When BiS6Sb2Sc [R3m, rhombohedral] is calculated with r²SCAN+D3(BJ)-ATM, the formation energy is -0.8 eV atom⁻¹.
We ran DFT-LDA on Pt4ScY3 [P4/mmm, tetragonal] (remark: doubtful: it includes the strain energy of another functional's geometry) and found that its formation energy is -1.2 eV atom⁻¹.
When AlHgISe [P3m1, trigonal] is calculated with r²SCAN, the formation energy is -0.7 eV atom⁻¹.
When AlRh7 [Fm-3m, cubic] is calculated with rMS-RPBEl, the formation energy is -0.3 eV atom⁻¹.
When Na2SeI4 [I4/mmm] is calculated with optB88-vdW, the formation energy is -1.0 eV atom⁻¹.
We ran TM on AgAlGa4Se8 [P-42m, tetragonal] and found that its formation energy is -0.6 eV atom⁻¹.
We ran GGA-PBEsol on CaGa2S2Se2 [Cccm, orthorhombic] and found that its formation energy is -1.1 eV atom⁻¹.
We ran GGA-PBEsol on Ag2P4Sn2Sr3 [P-3m1, trigonal] and found that its formation energy is -0.5 eV atom⁻¹.
We ran r²SCAN on Ga3In2As4Sb [Imm2] and found that its formation energy is -0.4 eV atom⁻¹.
When Cs2Se3Sn [Cmcm, orthorhombic] is calculated with HSE, the formation energy is -1.0 eV atom⁻¹.
When Ba2Mg2S3Se [Pmm2, orthorhombic] is calculated with GGA-PBEsol, the formation energy is -1.8 eV atom⁻¹.
When PdCu4Sn [F-43m] is calculated with WC (remark: doubtful: it includes the strain energy of another functional's geometry), the formation energy is -0.1 eV atom⁻¹.
We ran GGA-PBEsol on HfIn2Sc4Zr [I4/mmm, tetragonal] and found that its formation energy is -0.3 eV atom⁻¹.
We ran SOGGA on BeHg3Te4 [P-43m, cubic] and found that its formation energy is -0.1 eV atom⁻¹.
When BaCaNi [P2_1/m, monoclinic] is calculated with DFT-LDA, the formation energy is -0.1 eV atom⁻¹.
We ran HSE on AlMnOs [P4/nmm, tetragonal] (remark: doubtful: it includes the strain energy of another functional's geometry) and found that its formation energy is 0.4 eV atom⁻¹.